[DFT (LDA)] hexagonal Li2Ba2PSb [P-6m2] (remark: doubtful): mean electron mass = 0.37 electron masses
[DFT (r2SCAN)] triclinic Rb4AlIn2GaAs4O2 [P1]: mean electron mass = 0.19 electron masses
[DFT (PBEsol)] rhombohedral KScSeTe [R3m]: mean electron mass = 0.61 electron masses
[HSE06+D3(BJ)] Ga2SeS [Pm], sheet, 2 layers (remark: doubtful): mean electron mass = 0.41 electron masses
[r2SCAN+D3(BJ)-ATM] trigonal Ga2BP3 [P3m1] (remark: doubtful): mean electron mass = 0.38 electron masses
[WC] triclinic Cd4AtCl7 [P1]: mean electron mass = 0.42 electron masses
[optB88-vdW] monoclinic Cs2NaLiGe2F12 [C2]: mean electron mass = 0.62 electron masses
[optB86b-vdW] monoclinic Bi4TeSe5 [Cm] (remark: doubtful: the gap is so narrow that the bands may be inverted): mean electron mass = 0.16 electron masses
[DFT (r2SCAN)] monoclinic SrPbHf2O6 [Cm]: mean electron mass = 0.63 electron masses
[rVV10] CuB2C8N8 [C2/m], sheet, 2 layers: mean electron mass = 8.89 electron masses
[hybrid DFT (HSE06)] rhombohedral K2HF [R-3m]: mean electron mass = 0.56 electron masses
[DFT (PBEsol)] monoclinic HgZn3Te4 [Cm]: mean electron mass = 0.05 electron masses